First-principles data

Q: What does DFT-HSE06 give for a complex of substitutional Y on the Hf site and substitutional Sn on the Hf site in m-HfO2?
A: The binding energy (positive if they attract) (Fermi level at mid-gap) is 0.09 eV, the binding energy (positive if they attract) (Fermi level at the conduction band's bottom) is -0.36 eV and the binding energy (positive if they attract) (between neutral defects) is 0.25 eV.